{"compound": "Ba5ZnIn2", "space_group": "Pbam, No. 55", "method": "r2SCAN meta-GGA", "Vzz(Zn) [×10²¹ V/m²]": 5.68, "quadrupole asymmetry parameter for zinc": 0.89, "unsigned quadrupole coupling constant (QCC) of Zn [MHz]": 16.8, "maximum zinc nuclear quadrupole resonance (NQR) frequency [MHz]": 4.52, "Vzz(In) [×10²¹ V/m²]": -7.42, "quadrupole asymmetry parameter for indium": 0.89}
{"compound": "Y3Ir6P5", "space_group": "Pmmn, No. 59", "method": "r2SCAN meta-GGA", "plasma frequency [eV]": 2.27, "root-mean-square Fermi velocity [×10⁵ m/s]": 3.09, "ρ·λ [×10⁻¹⁶ Ω m²]": 31.9, "minimum plasma frequency [eV]": 0.99, "maximum plasma frequency [eV]": 2.89, "best-axis ρλ [×10⁻¹⁶ Ω m²]": 19.7}
{"compound": "LaFeGe", "space_group": "P4/nmm, No. 129", "method": "r2SCAN meta-GGA", "La 5d electron count per atom (filled states)": 2.3, "occupied La 5d band center relative to the Fermi level [eV]": -2.14, "La 4f electron count per atom (filled states)": 0.2, "occupied La 4f band center relative to the Fermi level [eV]": -1.76, "Fe 3d electron count per atom (filled states)": 6.7, "occupied Fe 3d band center relative to the Fermi level [eV]": -2.77}
{"compound": "Rb2WF7", "space_group": "Pmn2_1, No. 31", "method": "r²SCAN+U", "magnetic moment on the tungsten atom [μ_B]": 0.47}
{"compound": "Sr3Cr(BO3)3", "space_group": "R-3", "method": "r²SCAN+U", "distance to the convex hull [meV atom⁻¹]": 0.0, "crystallographic density Dx [g/cm3]": 4.38}
{"compound": "orthorhombic Pr2SiO4Te", "method": "r2SCAN meta-GGA", "Te 5s electron count per atom (filled states)": 1.7, "normalized first moment of the occupied Te 5s projected density of states about the VBM [eV]": -10.34, "Te 5p electron count per atom (filled states)": 4.6, "normalized first moment of the occupied Te 5p projected density of states about the VBM [eV]": -1.62}
{"compound": "Na3Ga(HPO4)(PO4)(OH)", "space_group": "C2/m, No. 12", "method": "r2SCAN meta-GGA", "calculated minimum vertical gap between the valence and conduction bands [eV]": 4.93}
{"compound": "V3AlN", "space_group": "Cmcm, No. 63", "method": "r2SCAN meta-GGA", "volume [Å³ per atom]": 11.9}